Formula & Space group & Case & Functional & Remark & Result \\
\hline
N on O's site in amorphous In-Ga oxide (In:Ga = 2:1) & - & at an O site originally bonded to Ga at 1.85 Å, Ga at 1.87 Å, In at 2.30 Å, Fermi level at the conduction band minimum, against ½N2 and ½O2 & DD-PBE0 & a learned potential made the glass; not checked against measurements, and a related check on crystals missed; a single hole may be bound too weakly; one site in one model; may include the glass's own relaxation & energy required to form the defect in charge state 0 4.45 eV \\
Ruddlesden-Popper Sr$_3$Hf$_2$O$_7$ & Cmc2$_1$, no. 36 & - & DFT (LDA) & not checked against measurements & static relative permittivity (at 0 K) 23.2 \\
a-In-Ga-O (cation ratio In:Ga = 1:5) & - & O atom (neighbours Ga at 1.86 Å (which has 5 O), Ga at 1.91 Å (3 O), Ga at 1.95 Å (5 O); 2.29 Å from the defect) at an O vacancy holding one H (charge -1; as H on metal; the missing O was bonded to 3 Ga; nearest metals Ga at 1.9 Å, Ga at 2.0 Å, Ga at 2.6 Å, Ga at 3.2 Å and Ga at 3.4 Å) & LAK ΔSCF on r2SCAN geometries & not checked against measurements; a learned potential made the glass; metals trap two of the electrons, and in HSE06 such forms are almost never as stable as charge +1; without the cell's charged background, about 0.2 eV higher per unit of positive charge & O 1s core-level shift (CLS) from the mean O binding energy in the pristine film -0.94 eV \\
SiH3(NMe2) adsorbed on fluorinated rutile TiO2(110), with 5.2 terminal F and 5.2 bridging F per nm² & - & coverage 0.87 per nm², intact & r2SCAN+rVV10 & the gap nearly closes, so it's sensitive to the cell and method; the surface is metastable, as it has a lower form; at best metastable, as a reacted form is lower in r2SCAN+rVV10 & minimum non-bonding separation of adsorbate Si from surface F 3.04 Å; largest Si-N bond length change upon adsorption 0.033 Å; largest Si-H bond length change upon adsorption -0.018 Å \\
LaRhSi3 & I4mm & r2SCAN structure & r2SCAN + Boltzmann transport with a constant mean free path & this method missed its lab check; the bands' parts of the mean Hall coefficient nearly cancel, so unequal scattering could change even its sign & apparent carrier concentration from the magnitude of the mean Hall coefficient at 295 K 5.99 ×10²² cm⁻³; Hall mobility per nanometre of carrier mean free path (T = 295 K) 0.608 cm2/V·s \\
NiCp(NO) adsorbed on Al/Ni-terminated NiAl(110) & - & - & rev-vdW-DF2 & - & longest carbon-carbon bond length in the adsorbate 1.44 Å; Ni–N bond length in the adsorbate 1.84 Å; N–O bond length in the adsorbate 1.42 Å \\
outward B diffusion at RuAl(100) (Al-terminated) & - & from the preferred subsurface site in the top 2.15 Å to the preferred adsorption site, at 1.4 B atoms per nm² & RPBE + harmonic transition-state theory on rescaled rev-vdW-DF2 geometries and vibrations & not checked against measurements; metastable, as a structure with a displaced host atom lies lower & log₁₀ k (T = 200 °C, k in s⁻¹) 3.1; log₁₀ k (T = 300 °C, k in s⁻¹) 4.8; log₁₀ k (T = 400 °C, k in s⁻¹) 6.0 \\
clean Si(001)-2×1, with one Sn atom in the nearest like top site that isn't bonded to the site & - & reaction SiH4(g) → SiH3* + H* (dissociative adsorption) at the two atoms of one dimer (bare Si and bare Si), 2.36 nm² cell & HSE06-D3(BJ)//r2SCAN+rVV10 & not checked against measurements & adsorption energy before reaction, E(adsorbed) − E(separated) -0.48 eV; ΔE$_{rxn}$ from the separated reactants to the product -2.28 eV \\
(101)-oriented α-cristobalite SiO$_2$ with 4.9 single surface silanol groups per square nanometer & - & etch step (*NH)2(*O)SiF + HF(g) → (*NH)2SiF2 + *OH (HF breaking the Si-O back bond; NH in place of two of the site's O neighbours), 1.63 nm² slab model & HSE06-D3(BJ)//r2SCAN+rVV10 with a ωB97M-V cluster correction & r2SCAN+rVV10 missed its lab check on barriers & E$_{act}$ (adsorbed reactants → TS) 1.83 eV; TS energy relative to isolated reactants 1.20 eV; backward barrier 1.28 eV \\
gaseous GaCl2(OH2) & - & name: aquadichlorogallium & ωB97M-V//ωB97X-D3(BJ) & - & Ga 4s weight in the excess-electron MO of the fragmented anion 43 %; Cl 3p weight in the excess-electron MO of the fragmented anion 39 %; Ga 4p weight in the excess-electron MO of the fragmented anion 14 %; r.m.s. radius of the captured electron's orbital in the anion after dissociation 2.1 Å \\
CN adlayer on Si-terminated MnP-type RhSi(011) (b < a < c) & - & lateral cell area: 1.58 nm² & rev-vdW-DF2 & not checked against measurements; the surface itself rearranges & mean formation energy per adsorbate at 7.6 per nm², referenced to CH$_4$(g), NH$_3$(g) and H$_2$(g) 2.70 eV; mean formation energy per adsorbate at 10.7 per nm², referenced to CH$_4$(g), NH$_3$(g) and H$_2$(g) 2.95 eV \\
bare W(110) & - & tetrakis(ethylmethylamido)hafnium adsorbed on a full inhibitor layer of butanethiol (bound by BuSH → C4H9* + S* + ½ H2; 2.7 per nm²), 1.48 nm² cell & transition-state theory on optB88-vdW//r2SCAN+rVV10 & not checked against measurements; its electronic state is in doubt; with estimated vibrations & Arrhenius E$_{des}$ for intact molecular desorption at 250 °C 1.24 eV; log10(k$_{des}$/s⁻¹) for molecular desorption at 150 °C 5.6; log10(k$_{des}$/s⁻¹) for molecular desorption at 250 °C 8.5; log10(k$_{des}$/s⁻¹) for molecular desorption at 350 °C 10.4 \\